DFT results

## Mn4SnTi5 (P4/mmm)
DFT-r2SCAN results
mean Bader basin volume (Ti): 11.9 Å³
mean Bader basin volume (Mn): 18.3 Å³
mean Bader basin volume (Sn): 24.5 Å³